At the r²SCAN+rVV10 level, orthorhombic SnCs₂I₃Cl in No. 71 shows an electron effective mass for density of states calculations of 0.99 mₑ, an effective density of states in the conduction band at 300 K of 2.5e+19 per cm³, an energy separation to the next conduction band of 0.40 eV, a mh of 0.16 mₑ, a valence-band density-of-states effective mass of 0.60 mₑ and a NV (300 K) of 1.2e+19 per cm³. According to r2SCAN, Sc2ZrFe4Ge4 in Immm has a mass density of 6.66 g/cc. At the r2SCAN level, tetragonal Ga₂ZnAuY in No. 119 shows a ρλ along the worst axis of 15.3 ×10⁻¹⁶ Ω m². According to r2SCAN, orthorhombic AlNbB₃ in No. 63 has a cell volume per atom of 9.5 A^3/atom. At the r2SCAN level, cubic RhZnBa₂O₆ in No. 225 shows a Pugh's ratio B/G of 2.13, a speed of longitudinal sound waves of 5.72 km s⁻¹, a transverse acoustic velocity of 3.08 km s⁻¹, a mean sound velocity vm of 3.43 km s⁻¹, a θD of 433 K and a theoretical minimum κL of 1.2 W m-1 K-1. At the r²SCAN+rVV10 level, tetragonal La₂GeSe in No. 123 shows a cell volume per atom of 29.3 A^3/atom. At the r2SCAN level, tetragonal Au₂V₃ in No. 139 shows a CIELAB lightness L* of 82, an a* (CIELAB colour) of -2, a b* (CIELAB color) of 0.00 and a C* (CIELAB color) of 2. According to r2SCAN, tetragonal Au₂LaBa in No. 123 has an interband ε2 at 3 eV of 3.9 and an interband ε2 at 5 eV of 6.0.